DFT results

* GaCl(AsH3)⁺ → Ga(AsH3)⁺ + Cl (gas phase): ωB97M-V//ωB97X-D3(BJ) (remark: not checked against measurements) D(0 K) 1.65 eV
* gas-phase reaction SbCl2Br⁻ → SbCl2 + Br⁻: ωB97M-V//ωB97X-D3(BJ) (remark: not checked against measurements) D(0 K) 1.41 eV
* gas-phase dissociation YH(NHMe)2⁺ → YH(NHMe) + NHMe⁺ (rearranged): ωB97M-V//ωB97X-D3(BJ) (remark: not checked against measurements) D(0 K) 2.25 eV
* gas-phase dissociation TiCl2(NEtMe)⁺ (rearranged) → TiCl(NEtMe)⁺ + Cl: ωB97M-V//ωB97X-D3(BJ) (remark: not checked against measurements) D(0 K) 3.65 eV
* gas-phase reaction WCl2Br⁻ → WCl2⁻ + Br: ωB97M-V//ωB97X-D3(BJ) (remark: not checked against measurements; includes a large, rough spin-orbit shift; a ground state's spin is unsure) D(0 K) 3.54 eV
* gas-phase fragmentation of the loose ion–neutral complex BCl(OH)⁻ to Cl⁻ + B(OH): ωB97M-V//ωB97X-D3(BJ) (remark: not checked against measurements) D(0 K) 1.51 eV
* gas-phase dissociation Zr(iPr)(OMe)3⁻ → Zr(OMe)3⁻ + iPr: ωB97M-V//ωB97X-D3(BJ) (remark: not checked against measurements; the ion is at best metastable) D(0 K) 1.97 eV
* W(C6H6)(CO)3⁺ → W(CO)3⁺ + C6H6 (gas phase): ωB97M-V//ωB97X-D3(BJ) (remark: not checked against measurements) D(0 K) 4.16 eV
* the gas-phase dissociation As(OMe)2⁺ → As(OMe)⁺ + OCH3: ωB97M-V//ωB97X-D3(BJ) (remark: not checked against measurements) D(0 K) 4.02 eV
* gas-phase fragmentation [CBr2I2]⁺ (rearranged structure) → Br⁺ + CBrI2: ωB97M-V//ωB97X-D3(BJ) (remark: not checked against measurements) D(0 K) 4.73 eV
* gas-phase dissociation InHMe2⁻ → InHMe⁻ + CH3: ωB97M-V//ωB97X-D3(BJ) (remark: not checked against measurements) D(0 K) 1.77 eV
* gas-phase dissociation CH2SiMe3⁻ → CH3Si(CH2)CH3 + CH3⁻, parent molecule: trimethylsilylmethyl radical: ωB97M-V//ωB97X-D3(BJ) (remark: not checked against measurements) D(0 K) 3.12 eV
* the gas-phase dissociation WF6(SMe2)⁺ (in loosely held pieces) → WF5(SMe2)⁺ + F: ωB97M-V//ωB97X-D3(BJ) (remark: not checked against measurements) D(0 K) 3.35 eV
* gas-phase dissociation RhCp(CO)(SMe2)⁺ → RhCp(CO) + Me2S⁺: ωB97M-V//ωB97X-D3(BJ) (remark: not checked against measurements; a ground state's spin is unsure) D(0 K) 3.92 eV
* gas-phase reaction CFBrI2⁻ → CFI2 + Br⁻: ωB97M-V//ωB97X-D3(BJ) (remark: not checked against measurements) D(0 K) 0.96 eV
* gas-phase dissociation NbCl4(NHMe)⁻ → NbCl4 + NHMe⁻: ωB97M-V//ωB97X-D3(BJ) (remark: not checked against measurements) D(0 K) 5.11 eV
* gas-phase dissociation Ge(O)Me⁺ → GeO + CH3⁺: ωB97M-V//ωB97X-D3(BJ) (remark: not checked against measurements) D(0 K) 2.21 eV
* gas-phase dissociation SnH(NMe2)2⁺ → SnH(NMe2)⁺ + NMe2: ωB97M-V//ωB97X-D3(BJ) (remark: not checked against measurements) D(0 K) 2.37 eV
* the gas-phase dissociation P(vinyl)⁺ (rearranged) → P + C2H3⁺: ωB97M-V//ωB97X-D3(BJ) (remark: not checked against measurements) D(0 K) 3.50 eV
* gas-phase reaction NbO(OH)3⁻ → Nb(OH)3⁻ + O: ωB97M-V//ωB97X-D3(BJ) (remark: not checked against measurements) D(0 K) 7.60 eV
* the gas-phase dissociation MeOH⁺ → CH2OH⁺ + H, parent molecule: methanol: ωB97M-V//ωB97X-D3(BJ) (remark: not checked against measurements) D(0 K) 0.93 eV
* gas-phase dissociation EtNH2⁺ → NH2CH2CH2 + H⁺, parent molecule: ethylamine: ωB97M-V//ωB97X-D3(BJ) (remark: not checked against measurements) D(0 K) 9.03 eV
* the gas-phase dissociation OsMe2⁻ → OsMe + CH3⁻: ωB97M-V//ωB97X-D3(BJ) (remark: not checked against measurements) D(0 K) 3.78 eV
* gas-phase reaction SbH2⁻ → SbH⁻ + H: ωB97M-V//ωB97X-D3(BJ) (remark: not checked against measurements) D(0 K) 2.69 eV